Computed values

Calculations on H diffusion into the Ti(0001) surface (1.9 H atoms/nm², from its most stable site up to 2.15 Å deep to that 2.15 to 4.3 Å deep, no tunneling) with BEEF-vdW + harmonic transition-state theory on rescaled rev-vdW-DF2 geometries and vibrations (remark: the same calculation in rev-vdW-DF2 missed its lab check; magnetic, but relaxed without spin) yield a log₁₀[k(200 °C)/s⁻¹] of 8.2, a log₁₀[k(300 °C)/s⁻¹] of 9.0 and a log₁₀[k(400 °C)/s⁻¹] of 9.7.

With HSE06 hybrid DFT, we obtain for Y on Hf's site next to Zr on Hf's site in HfO2 (Pca21) (charge 0, spin 1/2, about C1 symmetry, nucleus: Hf with 7 O at 2.02 to 2.22 Å, 2.2 Å from the atom with the most spin) (remark: the electron may be partly the host's own) a net spin within the atom's Voronoi cell of -0.019 electrons, a s contribution to the site's PAW-sphere spin magnetisation of -0.001 electrons, a spin-up minus spin-down p occupation in the atom's PAW sphere of -0.001 electrons and an integrated d spin density inside the atomic PAW sphere of -0.018 electrons.

With harmonic transition-state theory on rev-vdW-DF2, we obtain for the reaction CH4* → CH3* + H* on Si-terminated PtSi(011) (axes b < a < c) precovered with 3.8 CH3 per nm² (1.58 nm² cell) (remark: this method missed its lab check on clean surfaces' barriers) a log10 of the forward rate constant in s⁻¹ at 200 °C of -3.4, a log10 of the forward rate constant in s⁻¹ at 300 °C of -1.1, a log10 of the forward rate constant in s⁻¹ at 400 °C of 0.6, a log10 k_b (s⁻¹ per site, unit coverages) at 300 °C of -7.1 and a common logarithm of the reaction probability per surface collision from the gas phase at 300 °C, layer blocking not included of -12.3.

Calculations on the reaction 2 Ni(iPr-amd)2(g) + 5 Al(CH3)3(g) → Ni2Al3(s) + 2 Al(iPr-amd)(CH3)2(g) + 2 CH3CHCH2(g) + 2 CH3CCH(g) + 2 CH3CN(g) + 2 CH2NH(g) + 4 C2H2(g) + 23/2 H2(g) + CH4(g) (iPr-amd: N,N'-diisopropylacetamidinate) with optB88-vdW//rev-vdW-DF2 (remark: this method missed its lab check, putting depositions too far uphill) yield a reaction energy (electronic) of 15.16 eV, a ΔG_rxn (200 °C, each gas at 1 bar) of 0.06 eV, a ΔG_rxn (300 °C, each gas at 1 bar) of -2.50 eV and a ΔG_rxn (400 °C, each gas at 1 bar) of -5.08 eV.

With PBEsol ΔSCF on r2SCAN+rVV10 geometries, we obtain for an O atom (in C4FeO4; bonded to C; 3.8 Å above the adsorbate-free surface's top heavy atom; one of 2 alike) of the adsorbed product of the step Fe(CO)5 → Fe(CO)4* + CO on hydroxylated α-Al2O3(0001), with 15.3 bridging OH per nm² (coverage 0.73 per nm²) (remark: its lab check passed, but had no case like this; the product may have lower forms; less sure, as electrons probably drifted into a level that the hole pulls down) an E_B(O 1s) (adsorbate-free surface E_vac = 0, calibrated to one experimental line) of 537.49 eV and an O 1s BE shift from the substrate signal of 3.15 eV.

Calculations on Hf_i in amorphous HfO2 (charge +4, Fermi level at mid-gap, mean over cells' lowest sites) with r2SCAN+rVV10 on r2SCAN geometries (remark: not checked against measurements; a learned potential made the glass; the glass settled further in some cells) yield an E_sol vs. bulk Hf of -4.78 eV and an insertion energy relative to an isolated Hf atom of -11.47 eV.

Calculations on the band of the antisymmetric deformation of CH3 bonded to three Mo (the higher in wavenumber of 2 such; one mode per cell) at the reacting site after the step GaMe3 → GaMe2* + Me* on Mo(110) (clean) (1.1 nm² cell) with GGA-PBEsol (remark: not checked against measurements; the product may have lower forms) yield an infrared intensity I_⊥ (per cell, field perpendicular to the surface plane) of 4.4 km/mol.

With GGA-PBEsol, we obtain for titanium aluminide (TiAl) (P4/mmm) (L10 structure, in shear on (110) along [1-10], other stresses relaxed) (remark: the same calculation in r2SCAN missed its lab check) a theoretical shear strength at the first true-stress peak of 7.09 GPa.